First-principles data

formula  system  theory  remark  substitution energy (H taken from gaseous ½ H2, Ti returned to solid Ti) [eV]  E_seg (vs. equivalent site 4.7 Å deep, negative when this site is preferred) [eV]
one hydrogen atom incorporated on the titanium sublattice of C54-type TiSi2 at 1.8 Å below the silicon-terminated (111) face  axes a < b < c, H sits at the side of the vacancy, whose formation is included  r2SCAN+rVV10 on rescaled rev-vdW-DF2 geometries  the same calculation in rev-vdW-DF2 missed its lab check on pure metals; the clean surface is partly reconstructed; metastable, as the impurity lies lower away from the site  3.33  -0.80